First-principles data

formula  space group  theory  energy offset between the first and second valence bands [eV]
Cl2 Cu1 Fr1  Cmcm  r²SCAN+rVV10  0.00